The reaction O-H* + Ni(dmamp)2 → O-Ni(dmamp)* + Hdmamp (first ligand exchange; dmamp = 1-dimethylamino-2-methyl-2-propoxo) on α-cristobalite SiO2(101) terminated by 4.9 non-geminal single silanol groups per nm² (1.63 nm² slab cell) was studied in r2SCAN+rVV10, where its zero-point correction to the activation barrier (from the adsorbed state) equals -0.11 eV, its zero-point correction to the transition-state energy (relative to the separated reactants) equals -0.12 eV, its zero-point correction to the adsorption energy before reaction equals -0.02 eV and its zero-point correction to the reaction energy (from the separated reactants to the separated products) equals 0.00 eV.